Calculated properties

GaN(0001) with 1.9 × 10¹⁴ HCl/cm² adsorbed on an initial termination of 75% Ga–NH2 and 25% Ga–NH3, reaction HCl(g) → HCl(surface, split or whole), 1.05 nm² cell; r²SCAN+rVV10 (remark: not checked against measurements; a rebuilt layer, which a real surface needn't reach; the polar slab has an unscreened field); average ΔE of reaction over the coverage range from zero to the present coverage: -1.59 eV; mean ΔE_rxn from 1.0 nm⁻² up to this coverage: -1.70 eV
rhombohedral AlLaO3, interstitial indium, in the lowest form on its migration path; DFT-r2SCAN (remark: rough, as the host's stress is far from linear; depends on the cell's size; a rival form or path lies close; not checked against measurements); defect relaxation volume in charge state +1 at EF = E_VBM: 31.7 Å³; defect relaxation volume in charge state +1 at EF = E_CBM: 30.8 Å³
an O vacancy holding one H in amorphous In-Sn-Zn oxide (In:Sn:Zn = 4:1:1), 11 sampled sites that can trap electrons, Fermi level at the conduction band minimum; DD-PBE0 (remark: a learned potential made the glass; not checked against measurements); fraction of sites with stable charge state +1: 100 %
Ru(0001) slab with an ordered (2×2) overlayer of O adatoms in threefold hcp positions (¼ monolayer), Hf atom (bonded to 4 O, and to O of the surface) of intact adsorbed Hf(OtBu)4, coverage 0.57 per nm²; r²SCAN ΔSCF on r²SCAN+rVV10 geometries (remark: its lab check passed, but had no case like this; its calibration, in a metal, may not carry over; a bond of the surface opens; less sure for a transition metal in a compound); Hf 4f7/2 binding energy (referenced to the Fermi level, calibrated to one measured line): 15.79 eV
amorphous InGaZnO4 quenched at 3 K/ps, In atom (bonded to 5 O; 3.78 Å from the defect) at an O vacancy with one H 2.4 Å away (charge -1; as H on metal; the missing O was bonded to 2 Ga and 1 Zn; the metals nearest to the vacant site are Zn at 1.4 Å, Ga at 1.4 Å, Ga at 2.0 Å, Zn at 3.4 Å and Zn at 3.7 Å); LAK on r²SCAN geometries (remark: such values missed their lab check, which had only other elements; a learned potential made the glass; it may ionize in a larger cell; metals trap two of the electrons, and in HSE06 such forms are almost never as stable as charge +1); ¹¹⁵In quadrupolar coupling constant C_Q: -135 MHz
amorphous mixed oxide of indium, gallium and zinc in the atomic proportions 2:1:2, In atom (with a share of the trapped electrons; neighbours O at 2.11, 2.18 and 2.25 Å; nearest metal In at 2.89 Å; 4.06 Å from the defect) at interstitial H (charge -1; as a hydroxyl; nearest metals Zn at 2.4 Å, In at 2.5 Å, Zn at 2.7 Å, In at 2.9 Å and In at 3.0 Å); DFT-r2SCAN (remark: not checked against measurements; a learned potential made the glass; it may ionize in a larger cell; metals trap two of the electrons, and in HSE06 such forms are almost never as stable as charge +1; without the cell's charged background, about 0.2 eV higher per unit of positive charge; with the core hole its sign may differ); In 1s binding energy shift without final-state effects, relative to the In average in the defect-free film: 0.07 eV; change in the atom's initial-state In 1s binding energy on introducing the defect: -0.24 eV
α-cristobalite SiO2(101) surface with 4.9 single silanol groups per nm², band of the Si-O stretch of OH bonded to Si (mixed with the motion of the slab's own bonds; bend of OH bonded to Si; 7 modes per cell) at the reacting site after the step Sn-O-H* + HfCl4 → Sn-O-HfCl3* + HCl (earlier: SnCl4 binds at O-H and loses Cl as HCl, then H2O replaces the grafted group's Cl with OH, releasing HCl (three times)), 1.6 nm² cell; r²SCAN+rVV10 (remark: the product may have lower forms); average interatomic distance in the bonds that stretch: 1.619 angstrom; Cartesian interatomic force constant along the bond: 28.1 eV/Å²; relative weight of the specified vibration in the band: 60 %
hydroxylated α-Al2O3(0001) surface bearing 15.3 bridging OH per nm², reaction O-H* + AlHMe2 → O-AlMe2* + H2 (first ligand exchange), 1.37 nm² cell; r²SCAN+rVV10 (remark: not checked against measurements); ΔE_ads of the pre-reaction complex (negative when bound): -1.92 eV; reaction energy ΔE at the best site sampled, with reactants and products at infinite separation: -2.47 eV
Ga2O3 in the amorphous phase, mean spectrum of 8 random O atoms, defect-free, quenched sample 6, 1 eV broadening, energy scale calibrated to ZnO's measured peak; r²SCAN with half a core hole (remark: such values missed their lab check; a learned potential made the glass); O K-edge XANES onset energy at σ = 0.25 Mb: 532.95 eV; centroid energy of the O K-edge absorption spectrum between 528 and 548 eV: 539.33 eV; location of the 1st of 2 maxima in the O K-edge absorption cross-section: 535.1 eV; O K-edge XAS peak position (peak 2 of 2): 538.2 eV
5-fold site of α-AlF3(01-12), reaction Al(CF3COO)2* + F* → Al vacancy + AlF(CF3COO)2(g) at a top Al atom (originally bonded to 5 F), 1.92 nm² cell; r²SCAN+rVV10 (remark: not checked against measurements; a state may be metastable); energy to desorb the etch product: 6.45 eV
initially bare Cu(111), then modified (added H: 9.1 per nm²), recoil ejection of Cu from the surface, kick along the outward normal to the Cu atom, which has 9 Cu-Cu and 2 Cu-H bonds to the surface and lies 0.93 Å below the highest atom, 0.66 nm² cell at 0 K; r²SCAN molecular dynamics (remark: this method missed its lab check on differences between elements' cohesive energies; it probably has to squeeze past another atom); minimum recoil kinetic energy needed to escape the surface: 5.21 eV; ratio of threshold recoil energy to frozen-atom removal energy: 1.04
single Os adatom on the Mo(110) surface; r²SCAN+rVV10; shortest adatom–Mo bond length at the saddle point of the hop with the lowest activation energy: 2.32 angstrom; saddle-point height over the outermost atom of the clean surface, lowest-energy hopping path: 1.79 angstrom; Bader charge at the saddle point of the lowest-barrier hop: -0.74 e; adatom spin moment magnitude (Hirshfeld) at the lowest-barrier hopping saddle point: 0.00 μ_B
diamond cubic Si, aluminum on a lattice site next to nitrogen on a lattice site, charge -1, Cs symmetry; DFT-r2SCAN; ⟨d(N–Si)⟩ (defect N, 2 neighbors, 64-site cell, 1 k-point): 1.806 angstrom; bond length r(Al–N) at the defect centre (64-site cell, one-point Brillouin-zone sampling): 1.948 angstrom; total spin moment m_spin: 1 μ_B
SiCl4* dissociation to SiCl3* + Cl* on the (100) face of Ni-terminated δ-Ni2Si, axes chosen so that b < a < c, carrying 15.3 Si per nm², 1.05 nm² cell; RPBE//rev-vdW-DF2 (remark: it binds differently on the clean surface; the clean surface's value is doubtful); ΔΔE_TS (covered − clean, each vs. gas phase): 0.59 eV
amorphous InZnO_x (In/Zn = 5/1), In atom (bonded to 6 O; 3.01 Å from the defect) at interstitial H (charge -1; as H on metal; nearest metals In at 1.9 Å, In at 1.9 Å, In at 2.3 Å, In at 3.0 Å and Zn at 3.6 Å); HSE06 on r²SCAN geometries (remark: such values missed their lab check, which had only other elements; a learned potential made the glass; usually not the lowest form at this charge); ¹¹⁵In quadrupolar coupling constant C_Q: -161 MHz
short-circuited IrO2(100)/Hf0.5Zr0.5O2(001)/IrO2(100) capacitor with a polar Pca2_1 film and O-terminated electrodes, 8 cation planes thick, ordered alloy, rutile IrO2 strained to fit the film, abrupt single-domain model, polarization counted from cubic fluorite, with 1/2 O added and 1/2 H added for each outermost cation at its top interface, polarized toward the top interface; r²SCAN+rVV10 (remark: not checked against measurements); Pz(film center)/Pz(bulk): 101 %
the gas-phase reaction Zr(NMe2)3(O2CH) → Zr(NMe2)3 + O2CH; CCSD(T)//PBE0-D3(BJ) (remark: not checked against measurements; a large T1 diagnostic; the program warned about an electronic state); bond dissociation energy at 298 K (as an enthalpy): 558.3 kJ mol⁻¹
reaction Al(N(CH3)2)2I* → Al(N(CH3)2)I* + N(CH3)2* on Al-terminated D023-ZrAl3(110); harmonic transition-state theory on r²SCAN+rVV10//rev-vdW-DF2 (remark: the same calculation in rev-vdW-DF2 missed its lab check on barriers); 200 °C forward rate constant, log10(k/s⁻¹): 6.0; 300 °C forward rate constant, log10(k/s⁻¹): 7.3; 400 °C forward rate constant, log10(k/s⁻¹): 8.2; log10 kb (s⁻¹ per site, unit coverages) at 300 °C: 3.1; log₁₀ of the surface reaction probability per collision from the gas phase at 300 °C: 0.0
cubic O3Y2 in Ia-3, calcium dopant on an yttrium site next to a zirconium dopant on an yttrium site, charge -1, spin 1/2, on the Y site with 6 O at a mean 2.28 Å and the Y site with 6 O at a mean 2.28 Å, about C1 symmetry, nucleus: O with 1 Zr at 2.15 Å and 3 Y at 2.25 to 2.32 Å, 2.15 Å from the atom with the most spin; r²SCAN on HSE06 geometries; CQ(¹⁷O): -1.37 MHz; ∫(ρ↑ − ρ↓) dV over the atom's Voronoi cell: 0.076 electrons
amorphous InGaO_x (In/Ga = 1/5), In atom (bonded to 6 O; 2.65 Å from the defect) at interstitial H (charge -1; as a hydroxyl; nearest metals Ga at 2.2 Å, Ga at 2.3 Å, In at 2.7 Å, Ga at 3.3 Å and Ga at 3.6 Å); DFT-r2SCAN (remark: such values missed their lab check, which had only other elements; a learned potential made the glass; the structure isn't a minimum in HSE06; it may ionize in a larger cell; metals trap two of the electrons, and in HSE06 such forms are almost never as stable as charge +1); ¹¹⁵In quadrupolar coupling constant C_Q: 271 MHz; electric-field-gradient (EFG) asymmetry η: 0.52
polar orthorhombic HfO2 in Pca2_1, tantalum dopant on a hafnium site next to a zirconium dopant on a hafnium site, charge 0, spin 1/2, about C1 symmetry, nucleus: Ta with 7 O at 2.02 to 2.26 Å, part of the defect and with the most spin; PBEsol on HSE06 geometries (remark: the electron may be partly the host's own); ∫(ρ↑ − ρ↓) dV over the atom's Voronoi cell: 0.580 electrons
amorphous Ga-Zn oxide (Ga:Zn = 2:1), O atom (bonded to 3 Ga at 1.85 to 2.10 Å), defect-free, quenched sample 5; r²SCAN with semicore states (remark: such values missed their lab check; a learned potential made the glass); C_Q (e²qQ/h) of ¹⁷O: 5.37 MHz
the reaction CHCHCCH(O)CH2CH2CC* + O* → CCHCCH(O)CH2CH2CC* + OH* on Ir(100); optB88-vdW//rev-vdW-DF2 (remark: the same calculation in rev-vdW-DF2 missed its lab check); energy barrier measured from the isolated adsorbed reactants: 0.93 eV
fluorinated (-111) surface of monoclinic ZrO2 with 18.0 F atoms per nm², reaction Zr* + 4 F* + 2 SiH4(g) → Zr vacancy + ZrH2F2(g) + 2 SiH3F(g) at a top Zr atom (originally bonded to 6 F; already out on the surface, 6.4 Å from its lattice site), in a rebuilt form of the surface, 1.33 nm² cell; rev-vdW-DF2//r²SCAN+rVV10 (remark: r2SCAN+rVV10 missed its lab check on which materials etch; the surface has many rebuilt forms, and lower ones may exist; the surface is metastable, as it has a lower form); ΔE_rxn per atom removed (overall reaction): 4.36 eV
monolayer WS2, one impact of a neutral 25 eV Ar atom, incident along the normal, aimed at a point 0.1 Å from the middle of the widest gap between the top atoms, on a line that passes 1.73 Å from S at the top and 1.87 Å from S at the top, slab at 0 K; r²SCAN molecular dynamics (remark: one trajectory, not a mean); maximum depth d_max of Ar below the topmost host atom (negative above it): 0.42 angstrom; distance of closest approach between the projectile and any S atom: 2.01 angstrom; distance of closest approach between the projectile and any W atom: 2.23 angstrom; peak recoil kinetic energy of any single S atom in the slab: 2.26 eV; peak recoil kinetic energy of any single W atom in the slab: 1.45 eV
Si substituting for Ir at the coincidence interface of IrAl(110) with O-terminated α-quartz SiO2(0001), one solute atom per 1.27 nm², matched at 10:6 surface cells, rotated by 0°, SiO2 strained by 1.4% and -0.6%; DFT-r2SCAN (remark: not checked against measurements; an idealized interface, with no sites tried inside the SiO2; the partner has distorted; the host has moments that may be an artifact; a lower, rearranged form isn't counted; the conductor would break within itself first; the fracture surfaces are metastable; the bare oxygen-rich face may have a lower form); surface segregation energy of a substitutional solute from bulk IrAl onto the IrAl fracture surface (< 0 when bound): -4.93 eV
C vacancy near the SiO2/SiC (4H) interface on the polar faces, structure model 3, 0.7 Å into the 4H-SiC from interface 2, the C face, (000-1), of 4H-SiC against SiO2, at a site bonded to 4 Si; DFT-r2SCAN (remark: one site in one model; a metastable level in HSE06; the defect moves or rebonds away from this site; not converged with the cell's size; the same calculation in HSE06 missed its lab check); (+2/+1) charge transition level above the VBM of 4H-SiC: 2.36 eV
bare (110) facet of InP, etch step CHF3(g) → CHF2 (on 1 P) + F (on 1 In) (CHF3 breaking its C-F bond), 1.47 nm² cell; r²SCAN+rVV10; fluorine-carbon distance in the transition-state geometry, for the bond that breaks: 1.93 angstrom; lower bound on ν‡, the imaginary frequency at the saddle point: 555 cm^-1
bare rutile TiO2(110), ordered monolayer of the thiol C12H10S (R-SH → RS* + H*, R = biphenyl-4-yl, H* on a surface anion), 2.61 molecules per nm², 1 per cell; rev-vdW-DF2 (remark: this kind of calculation missed its lab check; sensitive to the slab's thickness; such changes were mostly too negative); work function shift relative to the uncoated surface, from the vacuum potential step in the absence of band bending: -0.57 eV
Si dangling bond back-bonded to three Si atoms near the Al2O3/Si(001) interface, 0.5 Å into the Si from interface 2, the lower (001) face of Si against Al2O3, total charge 0, reaction: among the atoms of Si-Cl + H2O, a step that breaks Si-Cl, Al-O and O-H and forms Si-O, Al-Cl and O-H; HISS (remark: one path at one site in one model; the products have a lower arrangement; not checked against measurements); relative energy of the final state (zero = neutral passivated site alone + H2O gas): -0.28 eV
Ga-site vacancy close to the Al2SiO5/GaN(0001) interface, 0.8 Å into the GaN from interface 1, the Ga face, (0001), of GaN against Al2SiO5, at a site bonded to 3 N + 1 O; DFT-HSE06 (remark: one site in one model; this method missed its lab check); Et − Ev (-1/-2), a-Al2SiO5: 2.66 eV; EC − Et (-1/-2, a-Al2SiO5): 3.06 eV; Fermi level position above the GaN VBM where the stable charge state changes between -2 and -3: 2.58 eV; depth of the (-2/-3) level below the GaN conduction band minimum: 0.63 eV; Et − Ev (-2/-3), a-Al2SiO5: 3.36 eV; EC − Et (-2/-3, a-Al2SiO5): 2.35 eV
amorphous mixed oxide of indium, gallium and zinc in the atomic proportions 3:1:1, O atom (neighbours Zn at 2.01 Å (which has 5 O), Zn at 2.07 Å (4 O), In at 2.11 Å (5 O), Zn at 2.13 Å (5 O)), defect-free, quenched sample 8, 1 eV broadening, energy scale calibrated to ZnO's measured peak; LAK with a full core hole on r²SCAN geometries (remark: such values missed their lab check; a learned potential made the glass); O K-edge XANES onset energy at σ = 0.25 Mb: 531.60 eV; centroid energy of the O K-edge absorption spectrum between 528 and 548 eV: 538.52 eV; location of the 1st of 3 maxima in the O K-edge absorption cross-section: 533.8 eV; O K-edge XAS peak position (peak 2 of 3): 544.3 eV; oxygen K-edge NEXAFS peak position (3rd peak out of 3): 546.3 eV